{"formula": "BaAu2In", "sg": "R-3m", "xc": "HSE06", "density of electronic states g(E) within roughly 0.4 eV on either side of the Fermi level [states/eV per atom]": 0.462}
{"formula": "SrIn₄Ga₃", "sg": "P4/mmm, tetragonal", "case": "Ga-site Tl (5-fold site), site fraction 1/12", "xc": "HSE06", "density of electronic states g(E) within roughly 0.4 eV on either side of the Fermi level [states/eV per atom]": 0.302}
{"formula": "EuAgP", "sg": "P63/mmc", "case": "neutral P vacancy, 24-atom cell", "xc": "r2SCAN", "density of electronic states g(E) within roughly 0.4 eV on either side of the Fermi level [states/eV per atom]": 1.568, "spin polarization around the Fermi energy [%]": 92.92, "cell spin magnetic moment [μ_B]": 56.27, "largest local spin magnetic moment μ_spin [μ_B]": 6.907}
{"formula": "Co₅Pt₇", "sg": "Cm, monoclinic", "xc": "HSE06", "remark": "doubtful: the cells may be in different spin or electronic states, so their differences needn't come from the stated change", "density of electronic states g(E) within roughly 0.4 eV on either side of the Fermi level [states/eV per atom]": 0.346, "spin polarization around the Fermi energy [%]": -16.39, "largest local spin magnetic moment μ_spin [μ_B]": 2.403}
{"formula": "MnAu7", "sg": "C2/m", "case": "Ni substituting for Mn, 1 in 4", "xc": "PBEsol", "density of electronic states g(E) within roughly 0.4 eV on either side of the Fermi level [states/eV per atom]": 0.395, "spin polarization around the Fermi energy [%]": -2.63, "cell spin magnetic moment [μ_B]": 12.32, "largest local spin magnetic moment μ_spin [μ_B]": 4.094}
{"formula": "CaAu₆Si₂", "sg": "P4/mmm, tetragonal", "case": "Au-site Pt (14-fold site), site fraction 1/24", "xc": "PBEsol", "density of electronic states g(E) within roughly 0.4 eV on either side of the Fermi level [states/eV per atom]": 0.286}
{"formula": "Ir₄InSe₈", "sg": "I4̄m2, tetragonal", "case": "neutral In self-interstitial, 26-atom simulation cell", "xc": "r²SCAN-L", "density of electronic states g(E) within roughly 0.4 eV on either side of the Fermi level [states/eV per atom]": 0.150}
{"formula": "Ta₅W₄Pd", "sg": "P4/mmm, tetragonal", "case": "neutral W vacancy (8-fold site), 40-atom simulation cell", "xc": "r²SCAN+SOC", "density of electronic states g(E) within roughly 0.4 eV on either side of the Fermi level [states/eV per atom]": 0.791}
{"formula": "Sc₅ZrP₆", "sg": "C2/m, monoclinic", "xc": "r²SCAN+SOC", "remark": "doubtful", "density of electronic states g(E) within roughly 0.4 eV on either side of the Fermi level [states/eV per atom]": 0.197}
{"formula": "Rh₅Ga₂Ge", "sg": "Pbam, orthorhombic", "case": "neutral antisite Ga on the Rh sublattice (next to 4 Ga, 1 Ge and 8 Rh), 32-atom simulation cell", "xc": "HSEsol", "density of electronic states g(E) within roughly 0.4 eV on either side of the Fermi level [states/eV per atom]": 0.350}
{"formula": "IrPt₃Sb₈", "sg": "R3̄, rhombohedral", "case": "neutral Pt vacancy, 24-atom simulation cell", "xc": "rMS-RPBEl", "density of electronic states g(E) within roughly 0.4 eV on either side of the Fermi level [states/eV per atom]": 0.399}
{"formula": "monoclinic BaBiO3", "sg": "C2/m", "case": "Y substituting for Ba, 1 in 6", "xc": "PBEsol", "density of electronic states g(E) within roughly 0.4 eV on either side of the Fermi level [states/eV per atom]": 0.117}
{"formula": "CoCuIn₂", "sg": "P6/mmm, hexagonal", "xc": "r²SCAN+rVV10", "density of electronic states g(E) within roughly 0.4 eV on either side of the Fermi level [states/eV per atom]": 0.359, "spin polarization around the Fermi energy [%]": -26.48, "largest local spin magnetic moment μ_spin [μ_B]": 1.632}
{"formula": "Ta₅NbAs₃P₃", "sg": "P3m1, trigonal", "case": "P-site S (site 1 of 3), site fraction 1/9", "xc": "r2SCAN", "density of electronic states g(E) within roughly 0.4 eV on either side of the Fermi level [states/eV per atom]": 0.177}
{"formula": "ZrPdGe", "sg": "Cmc2₁, orthorhombic", "xc": "HSE06", "density of electronic states g(E) within roughly 0.4 eV on either side of the Fermi level [states/eV per atom]": 0.215}
{"formula": "Zr₃Co₂Ga₄", "sg": "P6̄, hexagonal", "xc": "r2SCAN", "density of electronic states g(E) within roughly 0.4 eV on either side of the Fermi level [states/eV per atom]": 0.509}
{"formula": "Mg₂IrSi₂", "sg": "P4/mbm, tetragonal", "case": "neutral Mg vacancy, 40-atom simulation cell", "xc": "PBEsol", "density of electronic states g(E) within roughly 0.4 eV on either side of the Fermi level [states/eV per atom]": 0.252}
{"formula": "LaIrSiN", "sg": "P4/nmm, tetragonal", "case": "Ir-site Sb, site fraction 1/8", "xc": "PBEsol", "density of electronic states g(E) within roughly 0.4 eV on either side of the Fermi level [states/eV per atom]": 0.334}
{"formula": "Nb6MoW", "sg": "Cmmm", "xc": "r2SCAN", "density of electronic states g(E) within roughly 0.4 eV on either side of the Fermi level [states/eV per atom]": 1.085, "mixing enthalpy with respect to P4/mmm Nb₃Mo and P4/mmm Nb₃W [meV per atom]": -0.331}
{"formula": "Mg2LaPt", "sg": "Cmcm", "xc": "PBEsol", "density of electronic states g(E) within roughly 0.4 eV on either side of the Fermi level [states/eV per atom]": 0.570}
{"formula": "Ca₂Au₄Ga₃Sn", "sg": "P4̄m2, tetragonal", "xc": "PBEsol", "remark": "doubtful: it relaxed to a cell whose proportions differ from the given one's by over 8%", "density of electronic states g(E) within roughly 0.4 eV on either side of the Fermi level [states/eV per atom]": 0.408}
{"formula": "Sr2MgPd4Sb3", "sg": "P-4m2", "case": "neutral Sb vacancy (5-fold site), 30-atom cell", "xc": "LDA", "density of electronic states g(E) within roughly 0.4 eV on either side of the Fermi level [states/eV per atom]": 0.423}
{"formula": "CsCl-type SmTl", "xc": "PBEsol", "density of electronic states g(E) within roughly 0.4 eV on either side of the Fermi level [states/eV per atom]": 4.207, "spin polarization around the Fermi energy [%]": 85.92, "largest local spin magnetic moment μ_spin [μ_B]": 5.730}
{"formula": "TiAu4", "sg": "C2/m", "case": "In substituting for Au, 1 in 24", "xc": "HSE06", "remark": "doubtful: the average over energy may be far from the value at the Fermi level itself, and can even change the other way", "density of electronic states g(E) within roughly 0.4 eV on either side of the Fermi level [states/eV per atom]": 0.512}
{"formula": "Hf₂Ge", "sg": "I4/mcm, tetragonal", "case": "Hf-site Ti, site fraction 1/16", "xc": "MS-B86bl", "density of electronic states g(E) within roughly 0.4 eV on either side of the Fermi level [states/eV per atom]": 0.448}
{"formula": "MgAu₈Al₂", "sg": "P1̄, triclinic", "case": "Al-site Si, site fraction 1/6", "xc": "r²SCAN+SOC", "density of electronic states g(E) within roughly 0.4 eV on either side of the Fermi level [states/eV per atom]": 0.235}
{"formula": "Ta₃NbP₄", "sg": "Pmm2, orthorhombic", "case": "neutral P vacancy (site 2 of 4), 32-atom simulation cell", "xc": "HSE12s", "density of electronic states g(E) within roughly 0.4 eV on either side of the Fermi level [states/eV per atom]": 0.224}
{"formula": "NbWIrO₉", "sg": "P3, trigonal", "case": "neutral O self-interstitial, 36-atom simulation cell", "xc": "r2SCAN", "density of electronic states g(E) within roughly 0.4 eV on either side of the Fermi level [states/eV per atom]": 0.304}
{"formula": "Y₂ZnIn", "sg": "Fm3̄m, cubic", "case": "neutral Y vacancy, 32-atom simulation cell", "xc": "HSE06", "density of electronic states g(E) within roughly 0.4 eV on either side of the Fermi level [states/eV per atom]": 0.546}
{"formula": "PdNiZn₅", "sg": "P4/mmm, tetragonal", "case": "Zn-site Al (14-fold site), site fraction 1/20", "xc": "r2SCAN", "density of electronic states g(E) within roughly 0.4 eV on either side of the Fermi level [states/eV per atom]": 0.351}
{"formula": "1T-TiS2", "sg": "P-3m1", "case": "Se substituting for Ti, 1 in 9", "xc": "rVV10", "density of electronic states g(E) within roughly 0.4 eV on either side of the Fermi level [states/eV per atom]": 0.220}
{"formula": "ZrPtPdIn", "sg": "F4̄3m, cubic", "case": "neutral antisite Pt on the In sublattice, 32-atom simulation cell", "xc": "PBEsol", "density of electronic states g(E) within roughly 0.4 eV on either side of the Fermi level [states/eV per atom]": 0.573}